We ran PET-MAD-S 1.6 (machine-learned potential) on neutral antisite Te on the Cd sublattice in CdZn2STe2 (space group No. 21) (vs. pure elements, 24 atoms/cell) and found that its E_form is 2.40 eV. When a neutral Mn vacancy in Hf3MnN (space group No. 63) (vs. pure elements, 30 atoms/cell) is calculated with r2SCAN+rVV10 (remark: doubtful: a missing or small moment may come from starting with too little spin, or none), the E_form is 1.01 eV. We ran HSE06 on a neutral Ge vacancy in YSc2PtGa3Ge2 (space group Amm2) (36-atom cell, from the pure elements) (remark: doubtful: it includes the strain energy of another functional's geometry) and found that its E_form is 1.25 eV. We ran PBEsol on neutral H in an interstitial position in silver antimonate (AgSbO3) (space group No. 12) (vs. pure elements, 30 atoms/cell) and found that its E_form is -0.20 eV. When a neutral W vacancy (site 1 of 3) in W4Mo2C3 (space group No. 8) (vs. pure elements, 27 atoms/cell) is calculated with PBEsol, the E_form is 2.09 eV. We ran r2SCAN on a neutral Zn vacancy (site 2 of 2) in MgCdZn6O8 (space group No. 156) (vs. pure elements, 32 atoms/cell) and found that its E_form is 6.17 eV. When a neutral Ir-on-Te antisite in La6IrTe2 (space group P31m) (27-atom cell, from the pure elements) is calculated with r2SCAN+D3(BJ), the E_form is 3.17 eV. When neutral antisite Pd on the Pt sublattice in FePtPdCu (space group No. 119) (vs. pure elements, 32 atoms/cell) is calculated with r2SCAN+rVV10, the E_form is 0.34 eV. When neutral antisite Ni on the Au sublattice (14-fold site) in BaNi4Au8 (space group No. 139) (vs. pure elements, 26 atoms/cell) is calculated with HSE06 (remark: doubtful: it includes the strain energy of another functional's geometry), the E_form is 0.91 eV. When a neutral C vacancy (next to 1 Cr and 5 Nb) in Nb2WCrC2 (space group No. 99) (vs. pure elements, 24 atoms/cell) is calculated with r2SCAN, the E_form is 1.24 eV. When neutral Cu in an interstitial position in In2Ga2S3Se3 (space group No. 146) (vs. pure elements, 40 atoms/cell) is calculated with PBEsol (remark: doubtful), the E_form is 0.49 eV. We ran r2SCAN+D3(BJ) on neutral antisite Zn on the Sc sublattice (next to 4 Al, 3 Pd and 1 Zn) in Sc4PdZnAl2 (space group No. 166) (vs. pure elements, 32 atoms/cell) and found that its E_form is 0.83 eV. When a neutral As vacancy (next to 1 Al and 3 In) in In6Al2P5As3 (space group No. 1) (vs. pure elements, 32 atoms/cell) is calculated with PET-OMat-S (machine-learned potential), the E_form is 2.41 eV. When a neutral Ga-on-Ti antisite in TiMo2GaC2 (space group P63/mmc) (48-atom cell, from the pure elements) is calculated with r2SCAN+SOC, the E_form is 5.42 eV. We ran MACE-MPA-0 (machine-learned potential) on a neutral Nb-on-V antisite in NbVC (space group C2/m) (36-atom cell, from the pure elements) and found that its E_form is -0.34 eV. When a neutral O vacancy (next to 2 Ir and 1 Ru) in RuIr3O8 (space group No. 148) (vs. pure elements, 24 atoms/cell) is calculated with r2SCAN, the E_form is 3.93 eV. We ran r2SCAN on a neutral Au vacancy (8-fold site) in Y4Au3Zn (space group No. 123) (vs. pure elements, 32 atoms/cell) (remark: doubtful) and found that its E_form is 2.06 eV. We ran r2SCAN+SOC on a neutral Ag vacancy in YScAgIn (space group No. 216) (vs. pure elements, 32 atoms/cell) and found that its E_form is 1.17 eV. We ran PBEsol on a neutral S vacancy (next to 1 Cd, 2 Hg and 1 Zn) in Cd2HgZnS4 (space group No. 1) (vs. pure elements, 32 atoms/cell) and found that its E_form is 1.86 eV. When a neutral Tl vacancy in TlPdF3 (space group Pm-3m) (40-atom cell, from the pure elements) is calculated with WC (remark: doubtful: it includes the strain energy of another functional's geometry), the E_form is 1.86 eV. We ran PBEsol on a neutral K vacancy (18-fold site) in K3Cu3As2 (space group No. 166) (vs. pure elements, 32 atoms/cell) and found that its E_form is 1.60 eV. We ran PET-OMat-S (machine-learned potential) on a neutral Yb vacancy in YbAl2Ge2 (space group P-3m1) (30-atom cell, from the pure elements) (remark: doubtful: it relaxed to a cell whose proportions differ from the given one's by over 8%) and found that its E_form is 1.87 eV. We ran PBEsol on a neutral Hf interstitial in HfNi2Si3 (space group No. 12) (vs. pure elements, 48 atoms/cell) and found that its E_form is 3.46 eV. We ran PET-MAD-S 1.6 (machine-learned potential) on neutral antisite Ba on the Zr sublattice (site 2 of 3) in Ba2Zr6O13 (space group No. 12) (vs. pure elements, 42 atoms/cell) and found that its E_form is -1.88 eV. We ran HSE06 on a neutral Al-on-Zn antisite in BaZn2Al (space group R-3m) (32-atom cell, from the pure elements) (remark: doubtful: it includes the strain energy of another functional's geometry) and found that its E_form is 0.06 eV. We ran LDA on a neutral In-on-Pd antisite (site 3 of 5) in ZrPd14In (space group P4/mmm) (32-atom cell, from the pure elements) (remark: doubtful: it includes the strain energy of another functional's geometry) and found that its E_form is -2.01 eV. When a neutral Cl vacancy in ZrCl2I2 (space group P2/c) (30-atom cell, from the pure elements) is calculated with MACE-MPA-0+D3(BJ) (machine-learned potential), the E_form is 3.30 eV. When neutral antisite Y on the La sublattice (site 2 of 3) in La3YO6 (space group No. 187) (vs. pure elements, 30 atoms/cell) is calculated with LDA (remark: doubtful: it includes the strain energy of another functional's geometry), the E_form is 0.07 eV. We ran HSE06+D3(BJ) on a neutral I vacancy (site 2 of 2) in NbCl2I2 (space group No. 71) (vs. pure elements, 40 atoms/cell) (remark: doubtful: it includes the strain energy of another functional's geometry) and found that its E_form is 2.66 eV. We ran PBEsol on a neutral Pb vacancy (site 2 of 3) in Pb5Sn2S7 (space group P-1) (28-atom cell, from the pure elements) and found that its E_form is 1.59 eV. When a neutral Al vacancy (site 3 of 4) in Al4N3P (space group No. 156) (vs. pure elements, 32 atoms/cell) is calculated with r2SCAN, the E_form is 5.45 eV. When a neutral Cl vacancy in a sheet of AlOCl (24-atom cell, from the pure elements) is calculated with HSE06 (remark: doubtful: it includes the strain energy of another functional's geometry), the E_form is 3.78 eV.